Simulation summary

[r2SCAN+D4] C12H16Cl2AuN4O2 in P-1, triclinic, external pressure of 2 GPa (remark: doubtful: the average over energy may be far from the value at the Fermi level itself, and can even change the other way): near-Fermi-level density of states (DOS, window half-width ≈ 0.4 eV) = 0.073 states/eV per atom
[rVV10] C28H18N2O2 in P21/c, at 6 GPa: lowest zone-center optical phonon frequency (negative if imaginary) = 25.99 cm^-1
[DFT (r2SCAN)] NbWMoS6 in P3m1, trigonal, +3% uniaxial deformation along [11-20]: near-Fermi-level density of states (DOS, window half-width ≈ 0.2 eV) = 0.293 states/eV per atom
[hybrid DFT (HSE06)] Y2AsSb in P3m1, trigonal: near-Fermi-level density of states (DOS, window half-width ≈ 0.2 eV) = 0.107 states/eV per atom
[PET-MAD-S 1.6 (machine-learned potential)] NaZnBi in P4/nmm, tetragonal: ΔEf = -0.3 eV per atom
[DFT (PBEsol)] Mn2FeAs in F-43m, cubic: ΔEf = -0.1 eV per atom
[OFR2] KTlCdSnS4 in I222: atomic volume = 25 Å^3/atom
[MACE-MPA-0 (machine-learned potential)] WOBr2I2 in P1, triclinic (remark: doubtful: it includes the strain energy of another functional's geometry): energy difference ΔE with respect to the C2/m ordered configuration = -14.69 meV per atom